Simulation summary

crystal & symmetry & expt. & method & spin contribution to the Mn magnetic moment [μ_B] \\
\hline
trigonal Nb2Mn4O9 & P-3c1, #165 & ordered moment = 5 μB (for Mn, approximate, neutron diffraction) & r2SCAN0 & 4.26 \\